r2SCAN+rVV10 on rescaled rev-vdW-DF2 geometries gives subsurface interstitial Cl under the Si-terminated TaSi2(10-12) surface (1.0 Cl atoms/nm², most stable site 2.15 to 4.3 Å deep) (remark: the same calculation in rev-vdW-DF2 missed its lab check on pure metals; metastable, as a structure with a displaced host atom lies over 1 eV lower; reference state: a host atom moved far off its site) an energy relative to Cl on the surface of 8.61 eV.